Compound & Symmetry & Method & Site moments (Eu) [μB] & Site moments (Cu) [μB] \\
\hline
Rb2EuCuCl6 & I4/mmm & r2SCAN+rVV10 & 6.45 & -0.37 \\